Computed values

## bare Cu(111) surface, reaction Mo(C6H6)2 → C12H11Mo* + H* (by C-H scission), in-plane cell area 0.88 nm²
r²SCAN+rVV10 results
Bader charge of the reacting Cu atom at the transition state: 0.14 e
Bader charge of the reacting C atom at the transition state: -0.39 e
Bader charge of the reacting H atom at the transition state: -0.13 e